Zr$_{8}$O$_{2}$N$_{3}$ (R$\bar{3}$m, no. 166)
functional: r²SCAN
formation energy: -1.74 eV per atom

Ti$_{2}$BN (Cmcm, no. 63)
functional: r²SCAN
formation energy: -1.45 eV per atom

CsCl-type MnHg
functional: r²SCAN
formation energy: 0.04 eV per atom
observed: formation enthalpy -0.0217 eV/atom

fergusonite-type neodymium tantalate
functional: HSE06
formation energy: -3.33 eV per atom

ErZr$_{2}$Sn (Cmcm, no. 63)
functional: r²SCAN
formation energy: -0.52 eV per atom

Sr$_{2}$Pt$_{3}$Ga$_{5}$ (Ibam, no. 72)
functional: r²SCAN
formation energy: -0.86 eV per atom

lithium scandium tungstate (C2/c, no. 15)
functional: r²SCAN
formation energy: -2.72 eV per atom

HfW15B16 (C2)
functional: r²SCAN
formation energy: -0.41 eV per atom

IrGe$_{4}$ (P3$_{1}$21, no. 152)
functional: r²SCAN
formation energy: -0.12 eV per atom

MgZn$_{7}$O$_{8}$ (Cm, no. 8)
functional: HSE06
formation energy: -1.69 eV per atom

Cu$_{8}$TiSi$_{3}$S$_{12}$ (P1, no. 1)
functional: B3LYP
formation energy: -0.68 eV per atom

LiLa$_{4}$AlO$_{8}$ (Cmmm, no. 65)
functional: r²SCAN
formation energy: -3.47 eV per atom

HfTi$_{3}$Sb$_{2}$ (I4mm, no. 107)
functional: r²SCAN
formation energy: -0.55 eV per atom

Ta2Te3 (C2/m)
functional: LDA
formation energy: -0.37 eV per atom

chalcopyrite silver indium sulfide
functional: r²SCAN+rVV10
formation energy: -0.56 eV per atom

calcium sulfate (I4$_{1}$/amd, no. 141)
functional: r²SCAN
formation energy: -2.38 eV per atom
observed: CaSO4 (Cmcm): formation enthalpy -1432.7 kJ/mol (298 K)

Y$_{6}$WO$_{12}$ (R$\bar{3}$, no. 148)
functional: r²SCAN
formation energy: -3.63 eV per atom
observed: formation enthalpy -6694 kJ/mol

copper germanium telluride (Imm2, no. 44)
functional: r²SCAN
formation energy: -0.11 eV per atom
observed: Cu2GeTe3 (phase not stated): formation enthalpy -92 kJ/mol (298 K, EMF)

V72MnGe23N24 (Fmm2)
functional: PBEsol
formation energy: -0.84 eV per atom

Ga$_{4}$GeAs$_{2}$Se (I$\bar{4}$2m, no. 121)
functional: r²SCAN+rVV10
formation energy: -0.39 eV per atom

HfV$_{2}$O$_{6}$ (P4$_{2}$/mnm, no. 136)
functional: r²SCAN+U
formation energy: -2.89 eV per atom

skippenite (Bi$_{2}$TeSe$_{2}$) (R$\bar{3}$m, no. 166)
functional: optB86b-vdW
formation energy: -0.30 eV per atom
observed: formation enthalpy -128 kJ/mol

L21 Co$_{2}$VSi
functional: r²SCAN
formation energy: -0.47 eV per atom

RbSnIO6 (P6322)
functional: r²SCAN
formation energy: -1.15 eV per atom